DFT results

crystal  space group  system  method  remark  result  experiment
ordered Sn0.25Si0.5Ge0.25O2  P-1  -  r2SCAN meta-GGA  -  calculated minimum direct band gap 3.349 eV  -
MoSeTe  -  2D sheet  revPBE  -  EA 3.75 eV  -
AgP2BiTe6  -  2D sheet  revPBE+D3(BJ)  -  calculated energy band gap 0.69 eV  -
ordered Ta0.5Nb0.5As0.5P0.5  Imm2  -0.8% (100) biaxial strain  PET-MAD-S 1.6 (machine-learned potential)  -  mean atomic volume 16.5 Å^3/atom  -
B2 AlIr  Pm-3m  -  DFT (PBEsol)  -  mean magnitude of the group velocity on the Fermi surface 4.540 10⁵ m/s  -
AuRbTe2  P63/mmc  constrained to the RbYTe2 lattice  DFT (PBEsol)  -  lowest ω_opt(Γ) (< 0 if imaginary) -49.37 cm⁻¹  -
Ni5Pt3CoFe3  Pmm2  +1% (001) biaxial strain  EAM (force field)  -  energy difference ΔE with respect to the unstrained lattice 0.785 meV per atom; ⟨σ_∥⟩ (tension positive) 1.087 GPa  -
ordered WGe0.5Si1.5  Amm2  ε_biax = -2.25% in the (001) plane, all other strains zero  DFT (PBEsol)  doubtful  electronic DOS in a window of about ±0.2 eV centered on the Fermi energy 0.118 states/eV per atom  -
Zn2SeTe  P-4m2  -1% uniaxial strain along [110]  HSE06@PBE  -  calculated energy band gap 1.67 eV  unstrained ZnSe0.5Te0.5 (alloy, F-43m): band gap = 2.3 eV
SnMg3Se2Te2  Pmmm  -  PET-OMAD-S (machine-learned potential)  -  mean atomic volume 24.6 Å^3/atom  -
hafnium(IV) silicate  Fmmm  [010] axis strained by -2.4%, remaining dimensions unchanged  r2SCAN meta-GGA  -  avg. NN distance r_NN 1.706 Å; shortest Hf–X distance (X in the first shell) 1.895 Å; maximum distance from Hf to its first-shell neighbors 1.923 Å  -
Nb2ZrN3  Immm  +1.2% (100) biaxial strain  r2SCAN meta-GGA  -  electronic DOS in a window of about ±0.2 eV centered on the Fermi energy 0.373 states/eV per atom  -
tellurium  Pm-3m  sheared by +2.25% between the [100] and [001] axes  PET-OMat-S (machine-learned potential)  -  energy difference ΔE with respect to the unstrained lattice 0.485 meV per atom; shear stress 0.234 GPa  -
titanium disulphide  P-3m1  -  PBE+D3(BJ)  -  mass density 3.446 g/cm^3; avg. NN distance r_NN 2.409 Å; lattice parameter a 3.359 Å; length of lattice vector c 5.522 Å; mean bond length between the Ti site and its 6 nearest neighbours 2.409 Å  density = 3.22 g/cm³ (293 K), a = 3.412 Å (CdI2 type)
ordered Mg0.25Cd0.25Zn0.5Te  Cm  +0.75% (001) biaxial strain  PBE+D3(BJ)  -  m_h* (harmonic average over directions) 0.242 mₑ; energy difference ΔE with respect to the unstrained lattice 0.583 meV per atom; ⟨σ_∥⟩ (tension positive) 0.369 GPa  -
ordered InP0.8As0.2  I-4m2  +0.75% (001) biaxial strain  GFN1-xTB (tight binding)  -  mean atomic volume 27.0 Å^3/atom  -
Nb2LaKO6  P4/mmm  -  MACE-MPA-0 (machine-learned potential)  -  mean atomic volume 13.5 Å^3/atom  -
AgLiClBr  P4/mmm  -  PBE0@PBE  -  calculated minimum direct band gap 5.143 eV  -
ReSTe  P-6m2  under an applied pressure of 6 GPa  DFT-LDA  -  electronic DOS in a window of about ±0.2 eV centered on the Fermi energy 0.805 states/eV per atom  -
Ni2FeO4  Fd-3m  -  PBE+U  -  heat of formation -1.33 eV/atom  -
MgMoO4  Cmcm  -  LAK  doubtful: it includes the strain energy of another functional's geometry  heat of formation -2.62 eV/atom  MgMoO4 (C2/m): formation enthalpy = -1400.1 kJ/mol (298 K)
tungsten mononitride  P63mc  +1.2% (10-10) biaxial strain  DFT (PBEsol)  -  calculated energy band gap 0.00 eV  -
IrRuNa4O6  C2  under uniaxial strain of +0.5% in the [100] direction  HSE06@PBE  -  largest local magnetic moment (spin contribution) 1.523 Bohr magnetons  -
double perovskite barium nickel tungstate  -  -  PBE+U  -  largest local magnetic moment (spin contribution) 1.810 Bohr magnetons  ordered moment = 2.3 μB (perovskite, for Ni, neutron diffraction)
ordered Cd0.5Zn0.5Te  P-4m2  -  HSE06 hybrid DFT  -  calculated minimum direct band gap 1.974 eV  -
tetrasodium silicate  P-1  under uniaxial strain of -1% in the [010] direction  DFT (PBE)  -  maximum distance from Na to its first-shell neighbors 2.490 Å; average transverse strain 0.245 %  -
GaAlNP  R3m  -  r2SCAN meta-GGA  -  mean atomic volume 15.5 Å^3/atom  -
NiCoTiSi3  R3m  +1% (0001) biaxial strain  PET-OMat-S (machine-learned potential)  -  mean atomic volume 13.9 Å^3/atom  -
BAl2P2As  Imm2  -  PET-MAD-S 1.6 (machine-learned potential)  without LO-TO splitting  ω_max(Γ) 628 cm⁻¹  -
ordered K3Ta0.5Nb0.5Se8  C2  -2% (001) biaxial strain  DFT (PBE)  -  calculated minimum direct band gap 0.685 eV  -
NbHf2N3  P-3m1  under uniaxial strain of +1.5% in the [0001] direction  PET-OMAD-S (machine-learned potential)  -  mean atomic volume 11.2 Å^3/atom  -
VAlO3  Pm-3m  -  PET-OMat-S (machine-learned potential)  -  G_VRH 90.75 GPa; E_VRH 235.3 GPa; elastic tensor component C11 344.6 GPa; elastic tensor component C12 116.5 GPa; elastic tensor component C44 77.83 GPa; Poisson's ratio (Hill) 0.296  -